Calculated properties

* Fm-3m Al(100) on I41/a BaWO4(001): r2SCAN+rVV10 closest atomic contact across the interface 1.99 Å, interfacial dipole shift 1.71 eV
* I4/mmm CaO2(001) on P63mc ZnO(10-10): r2SCAN+rVV10 with HSE06 band edges VBO (CaO2 relative to ZnO) 0.00476 eV, CBO (CaO2 relative to ZnO) 2.59 eV